{"formula": "Hf7Pt3", "sg": "P63mc", "xc": "DFT (r2SCAN)", "calculated band gap in the presence of spin-orbit coupling [eV]": 0.00}